CdBiSb (cadmium bismuth antimonide) (No. 156), (11-20) surface, 10.6 Å thin film | DFT-r2SCAN (remark: doubtful: it includes the strain energy of another functional's geometry) | surface energy γ 0.3 J m-2